First-principles data

With HSE06 on r2SCAN geometries, we obtain for an O atom (bonded to 3 In and 1 Zn; 3.77 Å from the defect) at interstitial H (charge -1; as H on metal; nearest metals Zn at 1.7 Å, Zn at 1.8 Å, Zn at 2.7 Å, Zn at 3.1 Å and Zn at 3.2 Å) in amorphous mixed oxide of indium, gallium and zinc in the atomic proportions 5:1:6 (remark: such values missed their lab check; a learned potential made the glass; usually not the lowest form at this charge; the sign means little, as η is near 1) a quadrupole coupling C_Q of ¹⁷O of 1.70 MHz.
With LAK on r2SCAN geometries, we obtain for an O atom (of a hydroxyl; neighbours Ga at 1.85 Å (which has 4 O), In at 2.15 Å (3 O); H at 0.998 Å; 1.0 Å from the defect) at interstitial H (charge -1; as a hydroxyl; nearest metals Ga at 2.5 Å, Zn at 2.5 Å, In at 2.7 Å, Zn at 3.0 Å and In at 3.1 Å) in a-InGaZnO4 at a low density of 5.24 g/cm³ (remark: such values missed their lab check; a learned potential made the glass; it may ionize in a larger cell; metals trap two of the electrons, and in HSE06 such forms are almost never as stable as charge +1; includes a lasting rearrangement of the glass) a quadrupole coupling C_Q of ¹⁷O of 6.56 MHz and a field-gradient asymmetry η of 0.66.
With HSE06 on r2SCAN geometries, we obtain for an O atom (bonded to 3 In and 1 Zn; 3.64 Å from the defect) at an O vacancy (charge +2; the missing O was bonded to 3 In; nearest metals In at 2.2 Å, In at 2.9 Å, In at 3.0 Å, Zn at 3.1 Å and Ga at 3.6 Å) in amorphous In-Ga-Zn oxide (In:Ga:Zn = 2:1:2) (remark: such values missed their lab check; a learned potential made the glass) a quadrupole coupling C_Q of ¹⁷O of -4.25 MHz.
Calculations on an O atom (bonded to 1 In and 3 Zn at 1.92 to 2.09 Å) in amorphous In-Zn mixed oxide with a molar In-to-Zn ratio of 1:2 (defect-free, quenched sample 1) with HSE06 on r2SCAN geometries (remark: such values missed their lab check; a learned potential made the glass) yield a quadrupole coupling C_Q of ¹⁷O of 1.36 MHz.
With HSE06 on r2SCAN geometries, we obtain for an O atom (bonded to 2 In and 1 Ga; 2.96 Å from the defect) at interstitial H (charge -1; as a hydroxyl; nearest metals Ga at 2.4 Å, Ga at 2.5 Å, Ga at 2.5 Å, Ga at 2.7 Å and In at 3.3 Å) in amorphous mixed oxide of indium, gallium and zinc in the atomic proportions 1:3:2 (remark: such values missed their lab check; a learned potential made the glass; it may ionize in a larger cell; metals trap two of the electrons, and in HSE06 such forms are almost never as stable as charge +1) a quadrupole coupling C_Q of ¹⁷O of 5.20 MHz.
Calculations on an O atom (bonded to 1 In and 2 Ga at 1.84 to 2.12 Å) in amorphous mixed oxide of indium, gallium and zinc in the atomic proportions 4:2:3 (defect-free, quenched sample 5) with r2SCAN with semicore states (remark: such values missed their lab check; a learned potential made the glass) yield a quadrupole coupling C_Q of ¹⁷O of 5.36 MHz.
Calculations on an O atom (bonded to 1 In, 1 Ga and 2 Zn; 3.00 Å from the defect) at an O vacancy (charge 0; the missing O was bonded to 2 In, 1 Ga and 1 Zn; nearest metals Ga at 1.7 Å, In at 2.1 Å, In at 2.4 Å, Zn at 2.7 Å and Zn at 2.9 Å) in amorphous In-Ga-Zn oxide (In:Ga:Zn = 2:1:3) with r2SCAN (remark: such values missed their lab check; a learned potential made the glass; it may ionize in a larger cell) yield a quadrupole coupling C_Q of ¹⁷O of -1.64 MHz and a field-gradient asymmetry η of 0.28.
Calculations on an O atom (of a hydroxyl; neighbours Ga at 1.88 Å (which has 5 O), Zn at 2.20 Å (5 O); H at 0.964 Å; 0.96 Å from the defect) at interstitial H (charge -1; as a hydroxyl; nearest metals Ga at 2.6 Å, Zn at 2.7 Å, Ga at 3.1 Å, Ga at 3.2 Å and Ga at 3.3 Å) in amorphous Ga-Zn oxide (Ga:Zn = 5:1) with LAK on r2SCAN geometries (remark: such values missed their lab check; a learned potential made the glass; metals trap two of the electrons, and in HSE06 such forms are almost never as stable as charge +1; includes a lasting rearrangement of the glass) yield a quadrupole coupling C_Q of ¹⁷O of -7.14 MHz and a field-gradient asymmetry η of 0.34.
Calculations on an O atom (bonded to 1 In and 2 Ga at 1.84 to 2.17 Å) in amorphous In-Ga mixed oxide with a molar In-to-Ga ratio of 1:5 (defect-free, quenched sample 1) with LAK on r2SCAN geometries (remark: such values missed their lab check; a learned potential made the glass) yield a quadrupole coupling C_Q of ¹⁷O of 5.21 MHz.
With LAK on r2SCAN geometries, we obtain for an O atom (bonded to 1 Ga and 2 Zn; 3.63 Å from the defect) at interstitial H (charge -1; as H on metal; nearest metals Ga at 1.7 Å, Ga at 1.7 Å, Ga at 2.8 Å, Ga at 3.1 Å and Zn at 3.3 Å) in amorphous mixed oxide of indium, gallium and zinc in the atomic proportions 2:1:1 (remark: such values missed their lab check; a learned potential made the glass; usually not the lowest form at this charge) a quadrupole coupling C_Q of ¹⁷O of 5.13 MHz.
Calculations on an O atom (bonded to 1 In, 1 Ga and 2 Zn; 3.65 Å from the defect) at interstitial H (charge +1; as a hydroxyl; nearest metals Zn at 2.5 Å, Zn at 2.5 Å, Zn at 2.5 Å, In at 2.6 Å and Zn at 3.1 Å) in amorphous mixed oxide of indium, gallium and zinc in the atomic proportions 1:3:6 with r2SCAN (remark: such values missed their lab check; a learned potential made the glass; the sign means little, as η is near 1) yield a quadrupole coupling C_Q of ¹⁷O of -1.93 MHz and a field-gradient asymmetry η of 0.94.
Calculations on an O atom (bonded to 1 In and 3 Zn; to 1 In and 4 Zn without the defect; 1.92 Å from the defect) at an O vacancy (charge +2; the missing O was bonded to 4 Zn; nearest metals Zn at 1.9 Å, Zn at 2.0 Å, Zn at 2.1 Å, Zn at 2.5 Å and Zn at 2.9 Å) in amorphous In-Zn mixed oxide with a molar In-to-Zn ratio of 1:5 with HSE06 on r2SCAN geometries (remark: such values missed their lab check; a learned potential made the glass; the sign means little, as η is near 1) yield a quadrupole coupling C_Q of ¹⁷O of -1.71 MHz.